First-principles data

[DFT (r2SCAN)] low-density a-InGaZnO4 (ρ = 5.53 g/cm³), O atom (bonded to 2 In, 1 Ga and 1 Zn; 3.24 Å from the defect) at interstitial H (charge -1; as a hydroxyl; nearest metals Zn at 2.5 Å, Zn at 2.5 Å, In at 2.6 Å, Ga at 2.7 Å and Ga at 2.9 Å) (remark: such values missed their lab check; a learned potential made the glass; metals trap two of the electrons, and in HSE06 such forms are almost never as stable as charge +1): ¹⁷O quadrupolar coupling constant C_Q = 2.80 MHz, electric field gradient asymmetry parameter = 0.39